Simulation summary

A surface Zn atom (bonded to 3 O and 2 F; 1.1 Å below the surface's top heavy atom; one of 6 alike) of fluorinated wurtzite ZnO(0001), with 5.6 bridging F per nm² was studied in r2SCAN ΔSCF on r2SCAN+rVV10 geometries (remark: its lab check passed, but had no case like this; the slab has an unscreened polarization field), where its final-state (screening) part of the Zn 2p3/2 shift (relative to the substrate's own line) equals 0.53 eV.